Computed values

formula & functional & remark & log10 of the rate constant of the forward reaction in s⁻¹ at 200 °C & log10 of the rate constant of the forward reaction in s⁻¹ at 300 °C & log10 of the rate constant of the forward reaction in s⁻¹ at 400 °C & log10 of the reverse rate coefficient in s⁻¹ per surface site at 300 °C, for unit coverages of the reacting species & base-10 logarithm of the reactive sticking coefficient at 300 °C \\
\hline
Al–Cl bond cleavage in adsorbed AlCl on Rh(111), leaving Al* and Cl* & harmonic transition-state theory on rev-vdW-DF2 & this method missed its lab check on barriers & 2.8 & 4.4 & 5.6 & 9.6 & 0.0 \\